First-principles data

Q: What does r²SCAN give for Li8CeO6 (R-3) (at 300 K)?
A: The κ$_{L}$ along a is 3.1 W/m-K, the κ$_{L}$,b is 3.1 W/m-K and the c-axis lattice thermal conductivity is 3.1 W/m-K.

Q: What does r²SCAN give for HgSrO$_{2}$ (R$\bar{3}$m) (at 300 kelvin)?
A: The lattice heat conductivity is 12 W/m-K, the k$_{L}$ (no isotope scattering) is 13 W/m-K, the lattice thermal conductivity of a polycrystal with 100 nm grains is 6.5 W/m-K, the lattice contribution to the thermal diffusivity is 7.1 mm²/s, the volumetric heat capacity at constant volume is 1.76 MJ/(m³ K) and the anharmonic phonon line width in % of frequency (heat-capacity-weighted average) is 2.3.

Task: estimate the r2SCAN+rVV10 result for MnBa$_{2}$Se$_{3}$ (Pnma) (at 600 kelvin).
Answer: lattice heat conductivity 0.98 W/m-K, k$_{L}$ (no isotope scattering) 0.99 W/m-K, lattice thermal conductivity of a polycrystal with 100 nm grains 0.85 W/m-K, lattice contribution to the thermal diffusivity 0.72 mm²/s, volumetric heat capacity at constant volume 1.37 MJ/(m³ K) and anharmonic phonon line width in % of frequency (heat-capacity-weighted average) 3.1

Task: estimate the r2SCAN+rVV10 result for PtCs$_{2}$Cl$_{4}$ (P4/mmm) (at 300 kelvin).
Answer: lattice heat conductivity 0.82 W/m-K, k$_{L}$ (no isotope scattering) 0.82 W/m-K, lattice thermal conductivity of a polycrystal with 100 nm grains 0.64 W/m-K, lattice contribution to the thermal diffusivity 0.74 mm²/s, volumetric heat capacity at constant volume 1.11 MJ/(m³ K) and anharmonic phonon line width in % of frequency (heat-capacity-weighted average) 6.6